DFT results

(101)-oriented alpha-cristobalite SiO2 with a silanol number of 4.9 OH/nm2 (all single silanols), reaction Ga-O-H* + SiCl4 → Ga-O-SiCl3* + HCl (next cycle's ligand exchange; following O-H* + GaMe3 → O-GaMe2* + CH4 and then O-GaMe2* + H2O → O-GaMe(OH)* + CH4 and then O-GaMe(OH)* + H2O → O-Ga(OH)2* + CH4; the grafted Ga is bonded to one O and one OH of the surface), A_cell = 1.63 nm² by HSE06-D3(BJ)//r²SCAN+rVV10 (remark: not checked against measurements; the starting surface has a lower form) => energy of adsorption of the unreacted species (exothermic taken as negative) -0.58 eV, E_rxn (non-interacting reactants to non-interacting products) -0.62 eV, reaction energy ΔE at the best site sampled, with reactants and products at infinite separation -0.75 eV, net energy change for adsorption plus surface reaction, starting from separated reactants and excluding product desorption -1.01 eV, energy of desorption of the volatile reaction product 0.39 eV
amorphous InGaZnO4 with 6.9 OH per nm², band of the Si-H stretch of SiH3 bonded to O (the 3rd highest in wavenumber of 3 such; one mode per cell) at the reacting site before the step O-SiH3* + H2O → O-SiH2(OH)* + H2 (earlier: SiH3(NiPr2) binds at O-H and loses NiPr2 as HNiPr2), 1.2 nm² cell by r²SCAN+rVV10 (remark: not checked against measurements; one small patch, and a learned potential made the glass) => IR band intensity per simulation cell (electric field along the surface normal) 2.2 km/mol
W(110) with a (2×1) half-layer of O in threefold hollows, band of the W-O stretch of O bonded to Hf and three W (mixed with the Hf-O stretch of O bonded to Hf and three W; Hf-O stretch of O bonded to Hf and two W; the highest in wavenumber of 3 such; one mode per cell) at the reacting site after the step HfCl4 → HfCl3* + Cl*, 1.1 nm² per periodic cell by GGA-PBEsol (remark: the product may have lower forms) => average length of the stretching bonds 2.114 Å
pair of neutral La and Re atoms in vacuum, pair energy minus the sum of the isolated-atom energies, lowest state found by scalar-relativistic ωB97M-V (remark: not checked against measurements; lacks spin-orbit coupling, which matters here) => two-body interaction energy at 1.1 Å separation 193.5 eV, two-body interaction energy at 1.2 Å separation 119.4 eV, two-body interaction energy at 1.3 Å separation 73.05 eV, two-body interaction energy at 1.4 Å separation 43.88 eV, two-body interaction energy at 1.5 Å separation 25.44 eV, two-body interaction energy at 1.6 Å separation 13.85 eV
c-BN, Cl_N, electrically neutral by GGA-PBEsol (remark: from a small supercell, whose images affect the defect strongly) => on-site force constant of Cl along the softest direction 23.7 eV/Å², on-site force constant of Cl along the intermediate principal axis 28.6 eV/Å², Cl self-force constant along the stiffest principal axis 29.4 eV/Å²
reaction Ni(CH2CHCH2)(Cp)* → Ni(CH2CHCH2)* + (Cp)* on Al-terminated NiAl(100) by harmonic transition-state theory on RPBE//rev-vdW-DF2 => log10 k_f(200 °C) in s⁻¹ 12.1, log10 k_f(300 °C) in s⁻¹ 12.3, log10 k_f(400 °C) in s⁻¹ 12.4, log10 of the reverse rate constant in s⁻¹ at 300 °C, per site at unit coverages 0.7, log10 of the reaction probability per gas-surface collision at 300 °C 0.0
otherwise H-terminated Ge(001)-(2×1), reaction SiH3CH3(g) → SiH3* + CH3* (dissociative adsorption; SiH3 goes to the Sn atom and CH3 to the Ge atom) at the two atoms of one dimer (bare Ge and bare Sn), in-plane supercell area 2.56 nm² by HSE06-D3(BJ)//r²SCAN+rVV10 (remark: not checked against measurements) => precursor-state adsorption energy before reaction (negative = bound) -0.63 eV, reaction energy at the most stable site found, from separated reactants to product -1.41 eV
Al3Hf in I4/mmm, free-standing 1.17 nm thick (112) film, D022 structure, 5 atomic layers by RPBE on rescaled r²SCAN geometries => density of states at the Fermi level 0.423 states/(eV atom)
a single Co adatom on monolayer WSe2 under 1.5% of biaxial tension by r²SCAN+rVV10 => d_min(adatom–Se) at the saddle point of the lowest-energy hopping path 2.16 Å, Δz from the clean surface's topmost atom, at the saddle point of the hop with the lowest activation energy 1.02 Å, Bader charge at the transition state of the lowest-barrier hop 0.41 e, abs(m_s) of the adatom from Hirshfeld partitioning, saddle point of the lowest-barrier hop 1.38 μB
monoclinic Ga2O3, Re_Ga, charge +3, spin 1/2, on the Ga site with 6 O at a mean 2.00 Å, about Cs symmetry, nucleus: O with 1 Re at 1.89 Å and 2 Ga at 1.96 Å, 1.89 Å from the atom with the most spin by HSE => ¹⁷O HFC principal value A_ii (lowest in magnitude) -0.96 MHz, ¹⁷O principal hyperfine coupling constant (middle by magnitude) 1.14 MHz, principal component of A(¹⁷O) with the largest absolute value 7.38 MHz, core-polarization contribution to the ¹⁷O isotropic hyperfine coupling constant -3.06 MHz
Al(CH3)I on the Al-terminated (110) surface of D0₂₃ ZrAl3 by r²SCAN+rVV10//rev-vdW-DF2 (remark: the same calculation in rev-vdW-DF2 missed its lab check; some starts fell apart, so it may be short-lived) => ΔE_form (ref. Al(s), CH4(g), HI(g), H2(g)) -1.65 eV
cleavage of the Si–N bond in the silicon nitride model cluster Si(NH2)(OH)2-NH2 by aqueous HF2⁻ in the presence of NH4⁺, associative reaction path, 1 M etchant as a preformed complex, 3 added explicit waters by LC-ωPBE-D3(BJ)/SMD//B3LYP-D4 (remark: this method missed its lab check; ωB97M-V's Si-N barriers are far below those from measured etch rates) => effective activation Gibbs energy at 25 °C (maximum rise above the lowest preceding minimum, reactants included) 23.9 kJ/mol, log10 of the reaction rate per bond in 1/s from the Eyring equation at 25 °C with the preassociated etchant complex at 1 M 8.6